First-principles data

compound  symmetry  functional  result
InGaSb2  Cm  r²SCAN  mean distance from Sb to its 4 nearest neighbours 2.750 Å
HfAgZn<sub>2</sub>  F-43m  r²SCAN  phonon-limited resistivity at 300 K 21.1 μΩ cm